DFT results

[DFT (r2SCAN)] Zn2Ge3O8 [C2/c, no. 15]: formation energy per atom = -1.73 eV atom⁻¹
[DFT (r2SCAN)] AlN (aluminium nitride) [P4_2/mnm, no. 136]: formation energy per atom = -1.60 eV atom⁻¹; vs experimental value: AlN (hexagonal, P63mc): formation enthalpy = -318.6 kJ/mol
[DFT (r2SCAN)] TaBa2TlO6 [R-3, no. 148]: formation energy per atom = -2.68 eV atom⁻¹
[DFT (r2SCAN)] Pd10NiBi5Te7 [P3m1, no. 156]: formation energy per atom = -0.32 eV atom⁻¹
[DFT (r2SCAN)] Pt2ReTa4 [P2_1/m, no. 11]: formation energy per atom = -0.44 eV atom⁻¹
[DFT (r2SCAN)] AgNiO2 [C2/m]: formation energy per atom = -0.81 eV atom⁻¹
[DFT (r2SCAN)] Be2Si2SbAs3 [P1, no. 1]: formation energy per atom = -0.19 eV atom⁻¹
[DFT (r2SCAN)] Al6Mg19O28 [R-3m, no. 166], no spin: formation energy per atom = -3.04 eV atom⁻¹
[r²SCAN+rVV10] MgLi2K4SiAs4 [I-42m, no. 121]: formation energy per atom = -0.69 eV atom⁻¹
[r²SCAN+rVV10] GaInSe3 [P31c, no. 159]: formation energy per atom = -0.66 eV atom⁻¹
[DFT (r2SCAN)] MgAl2GeP4 [I-4]: formation energy per atom = -0.54 eV atom⁻¹
[r²SCAN+U] NiO (nickelous oxide) [I4/m, no. 87]: formation energy per atom = -0.89 eV atom⁻¹; vs experimental value: NiO (rock salt, Fm-3m): formation enthalpy = -240 kJ/mol